(100) Al2O3 surface (Cmc21, #36), 14.6-Å-thick slab by HSE06 → EA 6.22 eV; vs experiment: Al2O3 (phase not stated): electron affinity 1.92 eV
(100) ordered CdS0.5Se0.5 surface (Pmmn, #59), 3.9-Å-thick slab by N12-SX (remark: doubtful: this k-mesh is coarse for a metal) → EA 3.85 eV
(001) wolframite-type GaTaO4 surface, 5.0-Å-thick slab by HSE06 → EA 3.51 eV
ZnAs2F12 (P-1), sheet, 2 layers by SCAN+rVV10 → EA 6.15 eV
(110) Ba2Ti3Se8 surface (C2/m, #12), 6.6-Å-thick slab by r²SCAN → EA 3.94 eV
(100) Ba2CdB2O6 surface (C2/m, #12), 12.7-Å-thick slab by PBEsol → EA 1.51 eV
ZrSe2I2 (C2/m, #12), ultrathin sheet, 3-layer by rVV10 → EA 4.71 eV
CsZnAs (P-6m2), (11-20) surface, 4.2 Å film by r2SCAN+SOC → EA 1.38 eV